First-principles data

Q: What does ωB97X-D3(BJ) give for gaseous SiCl2(NMe3)⁻ (doublet, in loosely held pieces, anion of: dichloro(trimethylamine)silicon)?
A: The Hirshfeld charge q(Si) is -0.10 e, the minimum Hirshfeld charge on a single Cl atom is -0.74 e, the max. Hirshfeld charge on one Cl atom is -0.26 e, the Hirshfeld spin density on Si is 0.78, the lowest Hirshfeld spin population among the chlorine atoms is 0.00 and the maximum Hirshfeld net spin (α − β) at any one chlorine centre is 0.09.

Q: What does r²SCAN give for an excess Y atom in non-crystalline SiO2 (most stable site in each amorphous cell, cell-averaged) (remark: not checked against measurements; a learned potential made the glass; charge or spin leaves the guest in some cells)?
A: The (+3/+2) CTL above the VBM is 2.18 eV and the (+2/+1) CTL above the VBM is 2.19 eV.

Q: What does r2SCAN+rVV10 give for the reaction O-H* + O-Hf(NMe2)3* → (O)2Hf(NMe2)2* + HNMe2 (later ligand exchange; following O-H* + Hf(NMe2)4 → O-Hf(NMe2)3* + HNMe2; the grafted Hf is bonded to one O and one OH of the surface) on a-Ta2O5 with 4.7 OH/nm² (1.27 nm² simulation cell) (remark: not checked against measurements; one patch of a glass that a learned potential made; the initial surface has a lower form)?
A: The reaction energy to the separated products is 0.71 eV, the best-site reaction energy, products separated is -0.23 eV and the reaction energy to the adsorbed products, before desorption is -1.11 eV.

Q: What does rev-vdW-DF2 give for the reaction C2H4* → 2 CH2* on Si-terminated TaSi2(10-12) (remark: the surface itself rearranges)?
A: The d(C–C) at the saddle point for the bond being cleaved is 2.07 Å, the transition-state imaginary-mode wavenumber with immobile slab atoms, sign dropped is 460 1/cm, the Bader charge on the adsorbate in the transition state (net) is -1.34 e and the zero-point energy correction to the forward activation energy is -0.11 eV.

Task: estimate the HSE06-D3(BJ)//r2SCAN+rVV10 result for the reaction Hf(OtBu)4 → Hf(OtBu)3* + OtBu* (Hf(OtBu)4 = tetrakis(tert-butoxo)hafnium) on a-TiO2 (4.1 OH/nm²) (1.46 nm² periodic slab model) (remark: r2SCAN+rVV10 missed its lab check on barriers; crowded by its periodic images; one patch of a glass that a learned potential made).
Answer: activation energy from the adsorbed state 0.37 eV and ΔE_TS (vs. separated reactants) -2.30 eV

Task: estimate the r²SCAN result for an O atom (bonded to 1 In, 1 Ga and 1 Zn; 3.26 Å from the defect) at interstitial H (charge -1; as a hydroxyl; nearest metals Zn at 2.6 Å, In at 2.8 Å, Ga at 2.9 Å, Ga at 2.9 Å and In at 3.1 Å) in amorphous InGaZnO4 of low density (5.53 g/cm³) (remark: such values missed their lab check; a learned potential made the glass; it may ionize in a larger cell; metals trap two of the electrons, and in HSE06 such forms are almost never as stable as charge +1).
Answer: oxygen-17 quadrupolar coupling C_Q 4.72 MHz and quadrupolar asymmetry 0.38

Q: What does LDA give for rocksalt AlN co-doped with 4.17% Ca on the cation sublattice and 4.17% O on the anion sublattice (cell and ions relaxed to zero stress, single Al46Ca2N46O2 SQS cell) (remark: the same calculation in HSE06 missed its lab check)?
A: The calculated VBM–CBM gap (counting any defect levels) is 4.29 eV.

Task: estimate the r2SCAN+rVV10 result for isolated Cr atom on defective free-standing ML 1T-SnS2 (one V_S, upper S sublayer) (at the preferred binding site) (remark: a lower state that displaces an atom of the sheet isn't counted).
Answer: atom height above the monolayer mid-plane -1.09 Å, q_Bader(Cr) 1.02 e, Hirshfeld spin moment of Cr 2.30 μB, total spin moment M_tot 2 μB, closest Cr–S distance 2.29 Å and closest Cr–Sn distance 2.60 Å

Q: What does r²SCAN give for a Ga atom (bonded to 4 O; to 5 O without the defect; 2.30 Å from the defect) at an O vacancy (charge +2; the missing O was bonded to 3 Ga; nearest metals Ga at 2.1 Å, Ga at 2.1 Å, Ga at 2.3 Å, Ga at 2.7 Å and Ga at 3.1 Å) in amorphous Ga2O3 (remark: such values missed their lab check; a learned potential made the glass)?
A: The ⁷¹Ga C_Q is 15.7 MHz and the quadrupolar asymmetry is 0.48.

Q: What does optB88-vdW//rev-vdW-DF2 give for NH2(a) → NH(a) + H(a) on the Si-terminated (112) face of the tetragonal polymorph of WSi2 (remark: not checked against measurements)?
A: The reaction energy E_rxn, non-interacting separate adsorbates is -0.11 eV.

Q: What does scalar-relativistic LDA give for the isolated neutral Ne–In diatomic system (lowest-energy electronic solution found, vs. two non-interacting atoms) (remark: not checked against measurements)?
A: The interaction potential at an internuclear distance of 3 Å is -0.046 eV.

Task: estimate the r2SCAN+rVV10 result for the reaction O-H* + SiMe3(NHSiMe3) → O-SiMe2(NHSiMe3)* + CH4 (first ligand exchange) on α-cristobalite SiO2(101) with 4.9 single silanols per nm² (1.63 nm² cell).
Answer: vacuum-aligned highest occupied eigenvalue of the initial slab -8.31 eV, E_LUMO − E_vac of the slab before reaction -1.60 eV and surface-normal dipole of the simulation cell at the TS minus that of the surface before reaction (positive outwards) 0.60 e Å

Q: What does binary-encounter-Bethe (BEB) theory on Hartree-Fock orbitals with an ωB97M-V threshold give for gaseous ReBr (name: rhenium monobromide) (remark: not checked against measurements; Hartree-Fock's electronic state may differ from DFT's; a ground state's spin is unsure)?
A: The total electron-impact ionization cross section at 8 eV is 0.0165 Å², the total electron-impact ionization cross section at 10 eV is 0.338 Å², the total electron-impact ionization cross section at 12 eV is 1.08 Å², the total electron-impact ionization cross section at 15 eV is 2.75 Å², the total electron-impact ionization cross section at 20 eV is 5.21 Å² and the total electron-impact ionization cross section at 30 eV is 7.89 Å².

Task: estimate the PBE0-D3(BJ)//ωB97X-D3(BJ) result for the gas-phase EI fragmentation pathway ReO(NH2) + e⁻ → Re(NH2) + O⁺ + 2e⁻ (remark: not checked against measurements).
Answer: 0 K thermochemical limit for the reaction 20.56 eV

Q: What does HSE06-D3(BJ)//r2SCAN+rVV10 give for the reaction N-H* + W(NtBu)2(NMe2)2 → N-W(NtBu)2(NMe2)* + HNMe2 (first ligand exchange) on β-Si3N4(0001) with mixed NH2 (6.0 per nm²) and NH (6.0 per nm²) termination (1.50 nm² simulation cell) (remark: r2SCAN+rVV10 missed its lab check on barriers)?
A: The activation barrier relative to the adsorbed state is 0.94 eV, the relative energy of the transition state (zero = separated reactants) is 0.03 eV, the E_a,rev (from adsorbed products) is 0.73 eV and the maximum uphill energy along the full pathway through desorption, from any state to any later one is 0.94 eV.

Q: What does RPBE//r2SCAN+rVV10 give for the reaction EtOH → OEt* + H* (by O-H scission; EtOH = ethanol) on clean Ru(0001) (1.01 nm² periodic slab model) (remark: not checked against measurements)?
A: The reaction energy from the separated reactants to the adsorbed products is -0.48 eV.

Q: What does optB88-vdW//rev-vdW-DF2 give for CHNH(ads) → CH(ads) + NH(ads) on RuAl(100) with Al termination (remark: not checked against measurements)?
A: The reaction energy E_rxn, non-interacting separate adsorbates is 0.46 eV.

Task: estimate the ωB97M-V//ωB97X-D3(BJ) result for the gas-phase dissociative electron attachment e⁻ + HfCp(OH)3 → HfCp(OH)2⁻ + OH (remark: not checked against measurements).
Answer: 0 K thermochemical limit for the reaction 5.32 eV

Q: What does PBEsol give for Rh4Pb5 (No. 69) (relaxed using the r2SCAN functional, a the shortest axis and c the longest)?
A: The a-axis ρ₀λ figure of merit in the constant-mean-free-path approximation is 32.9 ×10⁻¹⁶ Ω m², the product of bulk resistivity and electron mean free path for current along b, with constant mean free path is 34.9 ×10⁻¹⁶ Ω m², the (ρ₀λ)_c, constant mean free path is 18.5 ×10⁻¹⁶ Ω m² and the ρλ product (constant mean free path, from the direction-averaged conductivity) is 26.5 ×10⁻¹⁶ Ω m².

Q: What does r2SCAN+rVV10 give for the Cu_6 cluster on NH2/H-terminated Si(100)-(2×1) (one NH2 and one H per dimer, all NH2 on the same side of the dimer row) (lowest-lying isomer found, unreacted with the support) (remark: this method missed its lab check; an atom lies within the surface; includes the cost of raising sunken adatoms to the surface; a larger cell may hold a lower, longer shape; rests on an intact structure that is metastable against reacting with the surface)?
A: The −E_form per atom of the adsorbed cluster, relative to isolated adatoms (positive = stable) is 0.73 eV.

Task: estimate the r²SCAN result for the 11 O atoms (those within 4 Å of the defect) at an O vacancy (charge +2; the missing O was bonded to 2 In and 1 Ga; nearest metals In at 2.2 Å, Ga at 2.3 Å, In at 2.6 Å, In at 3.0 Å and Ga at 3.4 Å) in amorphous mixed oxide of indium, gallium and zinc in the atomic proportions 3:2:1 (remark: not checked against measurements; a learned potential made the glass; without the cell's charged background, about 0.2 eV higher per unit of positive charge).
Answer: average initial-state O 1s BE shift vs. the same atoms in the defect-free cell 0.17 eV

Task: estimate the HSE06 on r2SCAN geometries result for an O atom (bonded to 3 Ga; 2.85 Å from the defect) at interstitial H (charge +1; as a hydroxyl; nearest metals Ga at 2.4 Å, Ga at 2.6 Å, Zn at 2.6 Å, Zn at 2.6 Å and Zn at 2.6 Å) in amorphous Ga-Zn oxide (Ga:Zn = 1:1) (remark: such values missed their lab check; a learned potential made the glass; includes a lasting rearrangement of the glass).
Answer: oxygen-17 quadrupolar coupling C_Q 5.78 MHz

Q: What does r²SCAN give for N on O's site in amorphous In-Ga-Zn oxide (In:Ga:Zn = 1:1:2) (charge +1, as N bonded to an O, with O bonded to Zn at 2.11 Å, In at 2.13 Å, Zn at 2.50 Å, and N bonded to Zn at 1.92 Å, Zn at 1.99 Å, In at 2.19 Å) (remark: a learned potential made the glass)?
A: The O–N bond distance is 1.510 Å, the highest local vibrational mode frequency of the defect (harmonic, frozen host) is 785 1/cm, the Bader charge of that O is -0.88 e and the Bader charge of that N is -0.86 e.

Q: What does r2SCAN+rVV10 give for HF adsorbate on TiN(111) with a mixed O/O-H termination (2:1) that completely fills the next-layer N sites (molecular adsorption, coverage 1.08 nm⁻²) (remark: an idealized termination)?
A: The surface preparation energy (distortion to the adsorption geometry) is 0.07 eV, the molecular deformation energy on adsorption is 0.07 eV, the adsorbate-slab interaction energy, excluding deformation energies is -0.82 eV, the E_ads,nl (nonlocal dispersion part of the adsorption energy) is -0.08 eV, the change in zero-point energy upon adsorption is 0.07 eV and the largest harmonic wavenumber of the adsorbed species is 3008 1/cm.